monoclinic AgInSeTe(010) surface (Cc), 13.3 Å film by DFT (r2SCAN) -> surface energy σ 0.29 J/m2
Zn5S3Te2 (R3m), Bi substituting for S (site 3 of 3), 1 in 12 by DFT (r2SCAN) -> substitutional energy 3.14 eV
hexagonal ScSe (scandium monoselenide) (P$\bar{6}$m2) by r²SCAN+rVV10 -> formation energy -1.76 eV/atom
ScFeGa3 (Pm-3m), Zn substituting for Ga (10-fold site), 1 in 18 by r²SCAN+rVV10 -> substitutional energy 0.33 eV
monoclinic I$_2$NbSeTe (C2/m), atomically thin sheet, 2 layers by DFT (r2SCAN) -> ionization potential (IP) 5.01 eV
monoclinic Bi$_3$SbSe$_3$Te$_3$ (Cm) by HSE06+D3(BJ) -> calculated max. energy gap near E$_F$ 0.706 eV, calculated energy gap between occupied and unoccupied states 0.706 eV
trigonal Ge$_2$Si$_5$Sn$_5$ (P3m1), neutral Si-on-Ge antisite defect (SiGe) (site 2 of 2), 36-atom cell, from the pure elements by hybrid DFT (HSE06) (remark: doubtful: it includes the strain energy of another functional's geometry) -> formation energy 0.13 eV
TeY$_5$, slab cut parallel to the (110) plane, about 13 Å thick by DFT-PBEsol -> lattice parameter a 5.345 Å, b 12.34 Å, average nearest-neighbor distance 3.231 Å, thickness excluding van der Waals radii 11.24 Å
CsRb3Tl2Cl10 (Pmm2) by optB88-vdW (remark: doubtful: it includes the strain energy of another functional's geometry) -> energy relative to the composition-weighted average of Cs$_2$TlCl$_5$ and Rb$_2$TlCl$_5$ in their I4mm forms 0.910 meV per atom
tetragonal Ba$_7$Bi$_3$O$_2$ (I4/mmm), substitutional Sb impurity at the Bi site (SbBi) (9-fold site), 1 in 6 by r²SCAN+SOC (remark: doubtful: it includes the strain energy of another functional's geometry) -> substitutional energy -0.37 eV
monoclinic Pt$_3$S$_2$Se$_3$Te (Cm) by PET-MAD-S 1.6 (machine-learned potential) (remark: doubtful: it includes the strain energy of another functional's geometry) -> formation energy -0.44 eV/atom
rhombohedral AsCa$_2$I(11$\bar{2}$0) surface (R$\bar{3}$m), 8.7 Å film by hybrid DFT (HSE06) -> calculated band-gap energy 1.92 eV
hexagonal PdSrTe (P$\bar{6}$m2) by PET-MAD-S 1.6 (machine-learned potential) -> C44 25.03 GPa, ν$_{VRH}$ 0.290, longitudinal sound speed in the polycrystalline material 3.835 km s⁻¹, speed of sound (shear waves, polycrystal) 2.085 km s⁻¹, Debye temperature (elastic) 231.8 K
trigonal Hf$_3$In$_3$Rh$_2$ (P31m), neutral Rh-on-Hf antisite defect (RhHf), 48-atom cell by hybrid DFT (HSE06) -> D(E) averaged from about 0.4 eV below to about 0.4 eV above E$_F$ 0.354 states/eV per atom
CaF2 (P42/mnm) by hybrid DFT (HSE06) -> lattice parameter a 5.198 Å, lattice parameter c 3.567 Å, ρ 2.691 g cm⁻³, average nearest-neighbor distance 2.260 Å, mean interatomic distance between calcium and its 6 nearest neighbouring atoms 2.271 Å; vs measured: CaF2 (Fm-3m): density 3.18 g/cm³ (natural)
trigonal ordered AlAs$_{0.25}$Sb$_{0.75}$ (P3m1) by PBEsol+D3(BJ) (remark: doubtful: it includes the strain energy of another functional's geometry) -> formation energy -0.08 eV/atom